Calculated properties

## YRh5 on top of 6H-SiC(000-1)
DFT-r2SCAN results
interfacial energy per unit area (γ_int): -0.55 J m⁻²